First-principles data

junction between Bi0.5La0.5InO3 and SrSnO3, (001) orientation, at the in-plane lattice constant of NdScO3; a dielectric-dependent hybrid+SOC; hole barrier from the first layer into the second: 1.387 eV; calculated first layer's gap: 4.018 eV; calculated second layer's gap: 4.411 eV
β-Al0.75Ga1.25O3/β-AlGaO3 on β-Al0.75Ga1.25O3(010); a dielectric-dependent hybrid+SOC (remark: this method failed a lab check: barrier for holes); hole barrier from the first layer into the second: 0.029 eV
Ba0.5Ca0.5Zr0.5Ti0.5O3/PbTiO3 on Ba0.5Ca0.5Zr0.5Ti0.5O3(001); a dielectric-dependent hybrid+SOC; hole barrier from the first layer into the second: -1.272 eV; calculated first layer's gap: 4.417 eV; calculated second layer's gap: 2.342 eV
junction between Ag0.5K0.5NbO3 and KTaO3, (001) orientation, at the in-plane lattice constant of Ag0.5K0.5NbO3; a dielectric-dependent hybrid+SOC; hole barrier from the first layer into the second: 0.471 eV; calculated first layer's gap: 2.731 eV; calculated second layer's gap: 3.797 eV